DFT results

compound & symmetry & system & method & defect formation enthalpy ΔH$_{f}$ [eV] \\
\hline
Ga$_{3}$AlP$_{2}$Sb$_{2}$ & Pm, monoclinic & neutral Vac$_{Sb}$ (next to 1 Al and 3 Ga), 32-atom simulation cell, with respect to the elemental phases & SevenNet-l3i5 (machine-learned potential) & 1.74 \\